First-principles data

HfTi3Si4 (space group No. 6), shear strain of +0.75% between the [100] and [010] directions by MACE-MPA-0 (machine-learned potential) => elastic strain energy 0.383 meV atom⁻¹, tangential stress 1.066 GPa
H2CoO2 (space group P-3m1) by r2SCAN (remark: doubtful: the average over energy may be far from the value at the Fermi level itself, and can even change the other way) => density of states within about 0.2 eV of the Fermi energy 1.023 states/eV per atom
Zn2SbI (space group No. 187), P = 0.5 GPa by PET-OMat-S (machine-learned potential) (remark: without LO-TO splitting) => highest Γ-point phonon frequency 139 cm⁻¹
WCu (space group No. 129), +1.6% (100) biaxial strain, out-of-plane dimension fixed by PBEsol => density of states within about 0.2 eV of the Fermi energy 0.572 states/eV per atom, ⟨vF⟩ 3.819 10⁵ m/s, elastic strain energy 10.05 meV atom⁻¹, ⟨σ∥⟩ (tension positive) 7.191 GPa
In2GaAl2Sb5 (space group No. 160), -0.5% [1-100] uniaxial strain by PBE => elastic strain energy 0.137 meV atom⁻¹, stress along the uniaxial loading direction (positive for tension) -0.282 GPa
fluorite-type Al2Cu by PBEsol (remark: without LO-TO splitting) => highest Γ-point phonon frequency 287 cm⁻¹
LiZn3 (space group I4/mmm), on the lattice of LiCu3 by PBE => calculated E_gap 0.00 eV
Os3NiSb3As5 (space group No. 6) by PET-OMat-S (machine-learned potential) (remark: without LO-TO splitting) => highest Γ-point phonon frequency 272 cm⁻¹